| Crystal | Symmetry | Case | Functional | Remark | Result |
|---|---|---|---|---|---|
| triclinic Sn6CGe5 | P1 | point defect In_Sn (site 6 of 6), 1 in 12 | PBEsol | - | a-axis lattice constant 4.144 Å; b lattice parameter 7.338 Å; cell parameter along the c axis 11.11 Å; doped-site bond distance d_avg, averaged over the 2 nearest neighbours 2.418 Å; per-atom volume change ΔV/V0 -0.716 % |
| monoclinic CdGePAs | Cc | point defect Ag_Cd, 12.5% Ag | r²SCAN | - | a-axis lattice constant 8.308 Å; b lattice parameter 8.314 Å; cell parameter along the c axis 6.835 Å; doped-site bond distance d_avg, averaged over the 4 nearest neighbours 2.527 Å; per-atom volume change ΔV/V0 -0.718 % |
| trigonal In15NiSe16 | P3m1 | - | r2SCAN+rVV10 | - | a-axis lattice constant 8.041 Å; cell parameter along the c axis 16.47 Å |
| trigonal CaYCu2Ge2 | P-3m1 | - | r²SCAN | - | a-axis lattice constant 4.150 Å; cell parameter along the c axis 7.992 Å; crystal density 5.590 g cm⁻³; mean distance to the closest neighbouring atom 2.636 Å; min. internuclear distance 2.396 Å |
| CoPt | R3m | Ni substituting for Co (site 3 of 4), 6.25% Ni | PBEsol | - | a-axis lattice constant 2.661 Å; cell parameter along the c axis 51.24 Å; doped-site bond distance d_avg, averaged over the 12 nearest neighbours 2.558 Å; per-atom volume change ΔV/V0 0.028 % |
| rhombohedral Ta7NbC8 | R-3m | point defect Cl_C (site 1 of 4), 4.17% Cl | r²SCAN | - | a-axis lattice constant 3.187 Å; cell parameter along the c axis 62.28 Å; doped-site bond distance d_avg, averaged over the 6 nearest neighbours 2.581 Å; per-atom volume change ΔV/V0 2.622 % |
| trigonal Ti3VC2P2 | P3m1 | - | r²SCAN | - | a-axis lattice constant 3.154 Å; cell parameter along the c axis 11.29 Å |
| Y3Ir2In4 | P-6 | - | r²SCAN | - | a-axis lattice constant 7.796 Å; cell parameter along the c axis 3.855 Å |
| monoclinic Hg2Zn2S3Se | Pm | - | r²SCAN | - | a-axis lattice constant 6.988 Å; b lattice parameter 4.034 Å; cell parameter along the c axis 7.046 Å |
| tetragonal TaCo3 | I4/mmm | point defect Pd_Co (site 3 of 3), 1 in 24 | r²SCAN | doubtful: the cells may be in different spin or electronic states, so their differences needn't come from the stated change | a-axis lattice constant 3.658 Å; cell parameter along the c axis 14.48 Å; doped-site bond distance d_avg, averaged over the 12 nearest neighbours 2.630 Å; per-atom volume change ΔV/V0 3.332 % |
| hexagonal Sb2Te | P-3m1 | point defect Br_Te (3-fold site), 1 in 12 | r2SCAN+D3(BJ) | - | a-axis lattice constant 4.318 Å; cell parameter along the c axis 17.67 Å; doped-site bond distance d_avg, averaged over the 3 nearest neighbours 3.083 Å; per-atom volume change ΔV/V0 -0.103 % |
| tetragonal La2NbIr4Ge3 | P-4m2 | - | r²SCAN | - | a-axis lattice constant 4.235 Å; cell parameter along the c axis 10.63 Å |